DFT results

Within TASK, a Si vacancy near the interface of Si2N2O on Si(001) (3.5 Å into the Si from interface 1, at a site bonded to 4 Si) (remark: one site in one model; a nearby site is lower; a lower state of another sort isn't counted; a broken-symmetry spin state; the same calculation in HSE06 missed its lab check) is found to have a transition level above valence band of Si (0/-1) of 0.50 eV and a transition level above valence band of Si (-1/-2) of 0.91 eV.
a V_O–2H complex near the Si4O5N2/Si(001) interface (depth in a-Si4O5N2 = 4.7 Å, relative to interface 1) was studied in r2SCAN (remark: one site in one model; one charge is only metastable; the passivant doesn't stay bonded at the defect; the same calculation in HSE06 missed its lab check), where its transition level above valence band of Si (+2/+1) equals -0.15 eV.